Computed values

compound; symmetry; system; functional; result
Co6 Cu1 Ni7; #156; Zn substitutional on Co (site 1 of 6), 16.7% Zn; OFR2; "electronic density of states near the Fermi level (within about 0.4 eV) 1.007 states/eV per atom; spin polarization near the Fermi level -57.28 %; M_tot per cell 12.18 μB; largest single-site spin moment (m_max) 1.791 μB"
Cd1 Hg4 S1 Se4 (100) surface; #119; 8.6 Å film; r²SCAN; ionization potential 5.65 eV